DFT results

## hydroxylated wurtzite ZnO(0001), with 5.6 bridging OH per nm², Cl atom (bonded to Zn of the surface) of reacted AlMe2Cl (split into C2H6Al (on O) and Cl (on Zn)), coverage 0.92 per nm²
r²SCAN+rVV10 results
remark: the slab has an unscreened polarization field; other products may be lower
bond length between adsorbate Cl and surface Zn: 2.37 Å
z coordinate relative to the highest non-hydrogen atom of the slab without adsorbate: 0.6 Å